First-principles data

DFT (LDA) predicts that Mg4SiGeO8 [#216] has a mean electron effective mass of 0.37 electron masses.

PET-OMat-S (machine-learned potential) predicts that RbIrSe2 [#160] has a shear modulus (Hill average) of 29.70 GPa, a Young's modulus (Hill average) of 75.18 GPa, an elastic constant C11 of 115.5 GPa, an elastic constant C12 of 36.71 GPa, an elastic constant C13 of 28.99 GPa and an elastic constant C33 of 74.15 GPa.

RPA@r²SCAN predicts that Ni2CuAl3 [#65] has a formation energy of -0.5 eV per atom.

PET-OMat-S (machine-learned potential) gives Co2NiCdN [#123] an elastic constant C44 of 69.99 GPa, a Poisson's ratio (Hill average) of 0.306, a longitudinal speed of sound in a polycrystal of 5.657 km/s, a transverse speed of sound in a polycrystal of 2.992 km/s and an elastic Debye temperature of 441.5 K.

DFT-r2SCAN gives Ir2Hg5 [#12] (on the lattice of Ir2Ag5) a calculated band gap of 0.0 eV.

DFT (LDA) gives CaCdO2 [#123] (remark: doubtful: it includes the strain energy of another functional's geometry) an energy of mixing from CaO and CdO in the Fm-3m structure of -18.67 meV/atom.

DFT-PBEsol gives Sr2ThLi2Te5 [#12] a bulk modulus of 35 GPa.

DFT-r2SCAN gives PbSi4C3Ge2 [Cm] a density of states within about 0.2 eV of the Fermi level of 0.088 states/eV per atom.

DFT-r2SCAN predicts that LaTiSiGe2 [#119] (on the lattice of LaTiAlGe2) has a density of states within about 0.2 eV of the Fermi level of 0.924 states/eV per atom, a Drude plasma energy (mean over directions) of 2.902 eV, a Drude plasma energy (in the basal plane) of 2.694 eV, a Drude plasma energy (along c) of 3.280 eV, a resistivity times mean free path, ρλ (mean over directions) of 15.61 10⁻¹⁶ Ω m² and a resistivity times mean free path, ρλ (in the basal plane) of 17.81 10⁻¹⁶ Ω m².

BLYP gives CuAuIn [Imma] a formation energy of 0.0 eV per atom.

DFT-r2SCAN predicts that Hf6Mo2WPd3 [#65] has a volume of 18 Å³ per atom.

DFT-PBEsol predicts that CsYSe2 [#164] has a mean electron effective mass of 0.46 electron masses.

rMS-RPBEl predicts that In4S4TeSe [Imm2] (+4.5% shear strain between [010] and [001]) has a calculated band gap of 1.8 eV.

SevenNet-0+D3(BJ) (machine-learned potential) gives BaMg5P4 [P-3m1] a volume of 22 Å³ per atom.

r²SCAN+D3(BJ) gives Sr4SeSBr4 [#12] a volume of 33 Å³ per atom.

DFT-HSE06 gives Ni2B [#140] (+2.4% uniaxial strain along [001], other dimensions held) a calculated band gap of 0.0 eV. Measurements on unstrained Ni2B (I4/mcm) find a band gap of 0 eV (metallic, no gap).

SevenNet-l3i5 (machine-learned potential) gives InGa2N2As [#156] a volume of 17 Å³ per atom.

DFT-PBEsol gives K3NbO4 [I4/mmm] a calculated smallest direct gap of 0.766 eV.

MACE-MPA-0 (machine-learned potential) gives Sr5ZnO6 [#12] (remark: without LO-TO splitting) a highest zone-center phonon frequency of 430 cm⁻¹.

DFT-r2SCAN gives Mg2ScAu [#99] a resistivity at 300 K of 17 μΩ cm.

MS-B86bl predicts that MnLi5 [#65] (remark: not the ground state) has a density of states within about 0.2 eV of the Fermi level of 0.555 states/eV per atom, a spin polarisation near the Fermi level of -23.28 % and a largest spin moment on one atom of 4.347 μB.

DFT-r2SCAN gives Li2GaAlSe4 [#121] a mean electron effective mass of 0.23 electron masses.

PET-OMat-S+D3(BJ) (machine-learned potential) gives Ga7As4Sb3 [R3m] a shear modulus (Hill average) of 32.38 GPa, a Young's modulus (Hill average) of 81.71 GPa, an elastic constant C11 of 104.4 GPa, an elastic constant C12 of 35.75 GPa, an elastic constant C13 of 29.56 GPa and an elastic constant C33 of 116.2 GPa.

DFT-HSE06 gives Ag2Ga2GeO6 [#12] a volume of 13 Å³ per atom.